| crystal | symmetry | case | method | remark | result |
|---|---|---|---|---|---|
| gaseous PtOCl2 | - | name: dichlorooxoplatinum | binary-encounter-Bethe (BEB) theory on Hartree-Fock orbitals with an ωB97M-V threshold | not checked against measurements; its ionization threshold is unsure; a ground state's spin is unsure | electron-impact ionization rate coefficient (Maxwellian electrons, kT = 2 eV) 1.7e-16 m³/s; electron-impact ionization rate coefficient (Maxwellian electrons, kT = 3 eV) 1.7e-15 m³/s |
| CHF2CF2CHF + F⁺ + 2e⁻ channel in the electron ionization of gas-phase CHF2CF2CHF2 | - | parent molecule: 1,1,2,2,3,3-hexafluoropropane | CCSD(T)//ωB97X-D3(BJ) | - | thermochemical threshold energy at 0 K 22.34 eV |
| clean Cu(111) surface | - | Cl atom (in Cl3Mo; bonded to Mo, and to Cu of the surface; one of 2 alike) of the adsorbed product of the step MoCl4* → MoCl3* + Cl* (earlier: MoCl5 dissociates at its bond to Cl), surface coverage 1.14 nm⁻² | r2SCAN ΔSCF on r2SCAN+rVV10 geometries | not checked against measurements; the product may have lower forms | core-level Cl 2p3/2 binding-energy shift (relative to Cl bonded to H in gaseous HCl, after adding the adsorbate-free surface's work function) -4.10 eV; initial-state part of the Cl 2p3/2 shift (relative to Cl bonded to H in gaseous HCl, after adding the adsorbate-free surface's work function) 0.13 eV; final-state (screening) part of the Cl 2p3/2 shift (relative to Cl bonded to H in gaseous HCl, after adding the adsorbate-free surface's work function) -4.23 eV |
| wurtzite BeO | P63mc | F on O's site next to a vacancy of Be, in its lowest form at each charge | HSE | not checked against measurements | relaxation volume (charge -1, Fermi level at the valence band top) 3.7 Å³; relaxation volume (charge -1, Fermi level at the conduction band bottom) -4.3 Å³; slope of the formation energy with tensile biaxial strain in the (001) plane (charge -1, Fermi level at the valence band top) -144 meV/%; slope of the formation energy with tensile strain under uniaxial stress along [100] (charge -1, Fermi level at the valence band top, minimum over orientations) -59 meV/%; slope of the formation energy with tensile strain under uniaxial stress along [100] (charge -1, Fermi level at the valence band top, maximum over orientations) -52 meV/% |
| the aqueous cleavage of the Si-Si bond of Si(SiH3)(OH)2-SiH3 (a cluster model of silicon) by F⁻ | - | 2 further explicit waters, etchant at 1 mol/L, associative path | LC-ωPBE-D3(BJ)/SMD//B3LYP-D4 | this method missed its lab check | Gibbs energy of the reactant complex relative to the separated reactants (25 °C) 4.6 kJ/mol; Gibbs energy of the first transition state relative to the separated reactants (Si-F forms, 25 °C) 37.3 kJ/mol; Gibbs energy of the first intermediate relative to the separated reactants (adduct, 25 °C) 23.4 kJ/mol; Gibbs energy of the second transition state relative to the separated reactants (Si-Si breaks, 25 °C) 49.8 kJ/mol; Gibbs energy of the second intermediate relative to the separated reactants (with the bond broken and a new group on the center, 25 °C) 31.2 kJ/mol; Gibbs energy of the third transition state relative to the separated reactants (H transfer, 25 °C) 30.0 kJ/mol |
| Pca2_1 HfO2 (100) slab in vacuum (6 cation layers) | - | polarization along c, 1×2 in-plane cell, no adsorbates, 1 Zr-for-Hf substitutions per 51 Å² cell, dopants one cation layer below the surface | one-shot HSE06 on r2SCAN+rVV10 orbitals and geometries | not checked against measurements; the k-mesh can miss a band edge | ionisation energy (face near the dopants) 8.41 eV; ionisation energy (far face) 8.44 eV; electron affinity (face near the dopants) 2.89 eV; electron affinity (far face) 2.93 eV; calculated band gap (counting any surface states) 5.52 eV |
| near-interface O vacancy in polar-face SiO2/4H-SiC interface model 3 | - | 1.9 Å into the amorphous SiO2 from interface 1, the Si face, (0001), of 4H-SiC against SiO2, total charge 0, reaction: Si-Si + H2 → Si-H + H-Si | HSE | one path at one site in one model; not checked against measurements | energy of the transition state relative to the neutral site alone and H2 in the gas 1.91 eV; energy of the final state relative to the neutral site alone and H2 in the gas -0.73 eV |
| Ga_i in amorphous Y2O3 | - | net charge +1, Fermi energy at midgap, cell average over ground-state sites | HSE06 on r2SCAN geometries | not checked against measurements; a learned potential made the glass; the glass settled further in some cells | solution energy (against a free Ga atom) -2.68 eV |